First-principles data

Within DFT-r2SCAN, ordered K0.5Na1.5Ga3 in I4mm, tetragonal (remark: doubtful: the cell and its end members may not have kept one structure) is found to have a formation energy referenced to the I4/mmm phases of K2Ga3 and Na2Ga3 of 10.08 meV per atom.